DFT results

CdRh2Se4 (space group C2/m); r2SCAN; mean distance from the Cd site to its 8 nearest neighbours 2.906 Å